Computed values

| Crystal | Symmetry | Case | Theory | Result |
|---|---|---|---|---|
| TiBiRu2O6 | R3 | +3% biaxial strain in the (11-20) plane | vdW-DF-cx | density of states within about 0.2 eV of the Fermi level 0.523 states/eV per atom; spin polarisation near the Fermi level -41.28 %; largest spin moment on one atom 0.395 μB |
| Nb2F | Fmmm, #69 | - | RPBE | density of states within about 0.2 eV of the Fermi level 0.558 states/eV per atom; mean Fermi velocity 5.266 10⁵ m/s |
| SnGeSi3 | R3m, #160 | (0001)-plane biaxial strain: +2%, cell clamped out of plane | DFT-PBE | density of states within about 0.2 eV of the Fermi level 0.032 states/eV per atom; energy relative to the unstrained cell 9.422 meV/atom; mean in-plane stress, positive in tension 3.000 GPa |
| TiPtSe2Te2 | - | sheet, +1% uniaxial strain along a shortest lattice vector | DFT (LDA) | density of states within about 0.2 eV of the Fermi level 0.278 states/eV per atom |
| MoTiN2 | R3m | - | r2SCAN+rVV10 | density of states within about 0.2 eV of the Fermi level 0.519 states/eV per atom; mean Fermi velocity 2.503 10⁵ m/s |
| CoNiAl | F-43m | on the lattice of CoCuAl | LAK | density of states within about 0.2 eV of the Fermi level 1.213 states/eV per atom; mean Fermi velocity 2.594 10⁵ m/s; spin polarisation near the Fermi level -68.63 %; largest spin moment on one atom 2.064 μB |
| praseodymium nitride (PrN) | Fm-3m, #225 | (001)-plane biaxial strain: +1% | DFT (LDA) | density of states within about 0.2 eV of the Fermi level 3.852 states/eV per atom; mean Fermi velocity 0.616 10⁵ m/s; spin polarisation near the Fermi level 92.80 %; largest spin moment on one atom 1.688 μB |
| Ag2SeTe | R-3m, #166 | - | DFT-PBEsol | density of states within about 0.2 eV of the Fermi level 0.467 states/eV per atom; mean Fermi velocity 8.023 10⁵ m/s |